First-principles data

1. Cs3SnGe2Br9 (P-3m1, #164): r2SCAN+rVV10 mean Bader charge (Cs) 0.87 e, mean Bader charge (Sn) 1.19 e, mean Bader charge (Ge) 0.99 e, mean Bader charge (Br) -0.64 e
2. Sr3Ca4Sn4 (Immm): DFT-r2SCAN formation energy -0.73 eV/atom
3. potassium copper phosphate (KCuPO4) (P21, #4): DFT-r2SCAN elastic constant (C44) 23.5 GPa, elastic constant (C55) 25.5 GPa, elastic constant (C66) 35.2 GPa, elastic constant (C15) -5.0 GPa, elastic constant (C25) -12.1 GPa, elastic constant (C35) -1.2 GPa
4. La12Co6Cu (Im-3, #204): DFT-r2SCAN quadrupole coupling size (Co) 33.2 MHz, highest NQR line (Co) 7.08 MHz, field gradient Vzz (Cu) -0.17 ×10²¹ V/m², field gradient's asymmetry (Cu) 0.56, quadrupole coupling size (Cu) 0.882 MHz, highest NQR line (Cu) 0.463 MHz
5. Mg4PdSn (C2/c, #15): DFT-r2SCAN states at the Fermi level 0.33 per eV per atom
6. ordered HfTa0.5Nb0.5Ge (Immm, #71): DFT-r2SCAN absorption of a small sphere in water (400 to 700 nm) 13 μm²/μm³, absorption of a small sphere in water (700 to 1350 nm) 4.9 μm²/μm³
7. Rb2SrPbSb2 (Ibam, #72): r2SCAN+rVV10 mean Bader basin volume (Rb) 34.7 Å³, mean Bader basin volume (Sr) 23.1 Å³, mean Bader basin volume (Pb) 34.8 Å³, mean Bader basin volume (Sb) 62.5 Å³
8. C4H3NO3 (P21/c): r2SCAN+rVV10 elastic constant (C46) 5.1 GPa
9. HfZr2Rh (P4/mmm, #123): DFT-r2SCAN nearest neighbours (Zr–Rh) 2.84 Å, nearest neighbours (Hf–Zr) 3.11 Å
10. La6IrSe5 (C2/m, #12): r2SCAN+rVV10 net spin moment (with spin-orbit coupling) 0.72 μB per formula unit
11. Ti3Rh12Sn (P4/mmm, #123): DFT-r2SCAN states at the Fermi level per eV per atom of its element (Ti 3d) 0.76, states at the Fermi level per eV per atom of its element (Rh 4d) 0.72, states at the Fermi level per eV per atom of its element (Sn 5s) 0.094, states at the Fermi level per eV per atom of its element (Sn 5p) 0.22
12. NaCeTeS (R3m, #160): r2SCAN+rVV10 shifted to the HSE06 gap calculated onset above band gap 0.11 eV, onset of direct absorption at 10 per μm 3.82 eV, direct absorption at 589 nm 0.00 per μm, efficiency of an ideal solar cell 0.5 μm thick by direct absorption 10.6 %
13. C10H8Cl2CuN2 (P-1, #2): r2SCAN+rVV10 site moments (Cu) 0.62 μB
14. Cu7Ag (Pmmm, #47): DFT-r2SCAN formation energy 0.06 eV/atom
15. TlIn2NpCl6 (C2/m): r2SCAN+U sizes of spin moments (with spin-orbit coupling, Np) 3.56 μB, net spin moment (with spin-orbit coupling) 3.88 μB per formula unit
16. Y3Pt2AuZn3 (P-62m, #189): DFT-r2SCAN interband ε2 (3 eV) 11, interband ε2 (5 eV) 6.9
17. Pa2SI8 (C2/m, #12): r2SCAN+rVV10 formation energy -1.06 eV/atom
18. NaP15 (P-1): r2SCAN+rVV10 elastic constant (C11) 41.8 GPa, elastic constant (C12) 30.1 GPa, elastic constant (C13) 9.4 GPa, elastic constant (C22) 126 GPa, elastic constant (C23) 10.8 GPa, elastic constant (C33) 31.3 GPa
19. CsMo6Se7 (R-3, #148): DFT-r2SCAN mean Bader basin volume (Cs) 38.6 Å³, mean Bader basin volume (Mo) 14.4 Å³, mean Bader basin volume (Se) 30.9 Å³
20. KAm2Br6 (P-31m): r2SCAN+rVV10 magnetisation 0.45 T, spin polarisation at Fermi level 100 %
21. Sn2H3CPO3Cl2 (P-1, #2): r2SCAN+rVV10 bulk over shear modulus 1.52, longitudinal sound speed 3.08 km/s, transverse sound speed 1.82 km/s, mean sound speed 2.02 km/s, Debye temperature 239 K, minimum lattice thermal conductivity 0.59 W/(m K)
22. FrRb2Au3P2 (R-3m, #166): r2SCAN + spin-orbit coupling valence spin splitting 0.00 meV, valence spin splitting coefficient α 0.00 eV Å, conduction spin splitting 0.00 meV, conduction spin splitting coefficient α 0.00 eV Å
23. Cr2TeSe2 (Immm): DFT-r2SCAN log moment slope with log volume 0.56, hydrostatic bulk modulus 58.1 GPa
24. K3Ac2BiS6 (C2/m, #12): r2SCAN shifted to the HSE06 gap + spin-orbit coupling onset of direct absorption at 1 per μm 3.23 eV, calculated onset above band gap 0.03 eV, onset of direct absorption at 10 per μm 3.23 eV, direct absorption at 589 nm 0.00 per μm, efficiency of an ideal solar cell 0.5 μm thick by direct absorption 2.6 %